reaction HfH(NH2)CpCl* → HfH(NH2)(Cp)* + Cl* on Hf/N-terminated HfN(100) | harmonic transition-state theory on optB88-vdW//rev-vdW-DF2 (remark: the same calculation in rev-vdW-DF2 missed its lab check on barriers) | log10 of the forward rate constant in s⁻¹ (200 °C) 9.1 | log10 of the forward rate constant in s⁻¹ (300 °C) 9.8 | log10 of the forward rate constant in s⁻¹ (400 °C) 10.3 | log10 of the backward rate constant in s⁻¹ (300 °C, per site at unit coverages) 10.9